With PW91, we obtain for monoclinic copper indium gallium oxide (Cu2InGaO4) in P2/m a hole mass (harmonic mean over directions) of 1.232 m_e.
Calculations on rhombohedral Mg2TiGeO6 in R3 (on the lattice of Mg2SnGeO6) with DFT (PBE) (remark: doubtful) yield a hole mass (harmonic mean over directions) of 1.725 m_e.